Simulation summary

HISS + one-dimensional multiphonon theory with HSE06 coupling gives Pt on the Ga site (Pt_Ga) in GaP (net spin 2 μB at charge +1 and 3 μB at charge 0) (remark: the spin is unsure; from an extrapolated curve; such values missed their lab check badly, and real capture can be far faster) a hole capture cross-section σ_p at 300 K via direct multiphonon emission, defect charge q = 0 before capture of 7.7e-15 cm².

hybrid DFT (HSE06) gives Li on Ga's site next to N on O's site in beta-Ga2O3 [C2/m] (charge +1, spin 1, on the Ga site with 4 O at a mean 1.84 Å and the O site with 3 Ga at a mean 1.91 Å, about C1 symmetry, nucleus: Ga with 4 O at 1.83 to 1.85 Å, 3.99 Å from the atom with the most spin) (remark: the isotropic part lacks core polarization) a gallium-69 contact hyperfine constant of 5.04 MHz and an anisotropic part (A∥ − a_iso)/2 of the ⁶⁹Ga hyperfine interaction of 0.70 MHz.

r²SCAN+rVV10 gives the reaction O-H* + Si2Cl6 → O-Si(SiCl3)Cl2* + HCl (first ligand exchange; SiCl3 = trichlorosilyl) on hydroxylated monoclinic HfO2(-111), with 2.3 terminal OH, 2.3 bridging OH and 2.3 H2O per nm² (1.31 nm² cell) (remark: not checked against measurements; includes a rearrangement of the surface; other bonds change too) an adsorption energy prior to reaction (negative values indicate binding) of -0.92 eV.

r²SCAN+rVV10 predicts that Cu_i (intralayer) in free-standing monolayer 1T-PtSe2 (remark: the same atoms are lower as another defect; not checked against measurements) has a binding energy of the free neutral atom to the sheet (positive if bound) of 1.89 eV.

HSE06 ΔSCF predicts that a Si atom (bonded to 1 H at 1.57 Å, 2 O at 1.61 to 1.67 Å and 1 Zr at 2.83 Å; bonded to the added H; 0.2 Å into the amorphous SiO2 from the interface) at an O vacancy with added H (charge -1; 0.3 Å into the amorphous SiO2 from the interface) in a stack of orthorhombic Hf0.5Zr0.5O2(100)/amorphous SiO2 stack (remark: atoms' shifts narrowly missed their lab check; one small model of the interface; the alloy is an ordered stand-in; atoms move off their sites; the frozen core made Si's shifts 12% too large in test molecules) has a Si 2p BE shift vs. the same atom without the defect of -2.24 eV.

DFT (r2SCAN) predicts that an H atom (neighbours Zn at 1.69 Å (which has 3 O), Zn at 1.74 Å (3 O), Zn at 1.75 Å (3 O); nearest O at 2.36 and 2.52 Å) at an O vacancy with one H 3.3 Å away (charge 0; as H on metal; the missing O was bonded to 4 Zn; the metals nearest to the vacant site are In at 1.8 Å, Zn at 2.0 Å, Zn at 2.1 Å, In at 2.5 Å and Zn at 3.4 Å) in amorphous oxide of In and Zn in the atomic ratio 1:5 (remark: a learned potential made the glass; it may ionize in a larger cell; this form is never the stable one in HSE06) has a s-projected atomic spin population (PAW sphere) of 0.001 electrons.

DFT (r2SCAN) predicts that rock salt ZnO with Na on 16.7% of the cation sites and Y on 16.7% of the cation sites (stress-free, one quasi-random Zn32Na8Y8O48 cell) (remark: the same calculation in HSE06 missed its lab check) has a computed energy band gap (counting any defect levels) of 2.24 eV.

DFT (r2SCAN) gives heavily doped GaSb (F-43m) with 1.56% substitution of Ga by Cd ([Cd] = 2.7×10²⁰ cm⁻³) (periodic array of neutral dopants, at the undoped r2SCAN+rVV10 lattice, no spin-orbit coupling) (remark: not checked against measurements) an energy difference between the valence band edge and the Fermi level (E_v − E_F) of 0.160 eV and a conduction band edge energy measured from the Fermi level of 0.639 eV.

HSE06 on r²SCAN geometries gives an In atom (bonded to 6 O; 2.76 Å from the defect) at interstitial H (charge -1; as a hydroxyl; nearest metals Ga at 2.7 Å, Ga at 2.7 Å, In at 2.8 Å, In at 2.8 Å and Ga at 3.2 Å) in amorphous oxide of In and Ga in the atomic ratio 3:1 (remark: such values missed their lab check, which had only other elements; a learned potential made the glass; metals trap two of the electrons, and in HSE06 such forms are almost never as stable as charge +1; includes a lasting rearrangement of the glass) a nuclear quadrupole interaction constant C_Q(¹¹⁵In) of -207 MHz.

r²SCAN+rVV10 gives a shorted capacitor of polar (Pca21) Hf0.5Zr0.5O2 (001) on Ti-ended TiN(111) and under Al(111) (8 cation planes thick, ordered alloy, rock-salt TiN and fcc Al strained to fit the film, abrupt single-domain model, polarization counted from cubic fluorite, polarized toward the top interface, planes counted from the interface that the polarization points away from) (remark: not checked against measurements; the top electrode is strained by up to 6.9%; an electrode reconstructed) an average Bader charge of the cations in cation plane 1 of 2.23 e, an average Bader charge of the cations in cation plane 2 of 2.66 e, an average Bader charge of the cations in cation plane 3 of 2.67 e, an average Bader charge of the cations in cation plane 4 of 2.67 e, an average Bader charge of the cations in cation plane 5 of 2.67 e and an average Bader charge of the cations in cation plane 6 of 2.67 e.

transition-state theory with Eckart tunneling on PW6B95-D3(BJ)//ωB97X-D3(BJ) predicts that the gas-phase oxidative addition Ir(hfac)(CO)2 + NH3 → IrH(hfac)(NH2)(CO)2 (hfac: hexafluoroacetylacetonate) (remark: the same calculation in ωB97M-V missed its lab check on rates; may be far slower at low pressure) has a log₁₀ of the rate coefficient in cm³ molecule⁻¹ s⁻¹ at 100 °C in the high-pressure limit of -33.4, a log₁₀ of the rate coefficient in cm³ molecule⁻¹ s⁻¹ at 200 °C in the high-pressure limit of -29.1, a log₁₀ of the rate coefficient in cm³ molecule⁻¹ s⁻¹ at 300 °C in the high-pressure limit of -26.3 and a log₁₀ of the rate coefficient in cm³ molecule⁻¹ s⁻¹ at 400 °C in the high-pressure limit of -24.3.

rev-vdW-DF2 predicts that the reaction Ni(dmap)2* → Ni(CH3N(CH3)CH2C(CH3)O)(dmap)* + H* on Al/Ni-terminated NiAl(110) precovered with 4.9 Al(CH3) per nm² (1.64 nm² cell, dmap: 1-dimethylamino-2-propoxide) (remark: this method puts whole depositions too far uphill; the layer rearranges into a higher form than its reference, and a lower one may exist; an adsorbed state may be short-lived; close to its periodic image, so may depend on the cell's size) has a Δ_rE for separately adsorbed species of 0.40 eV.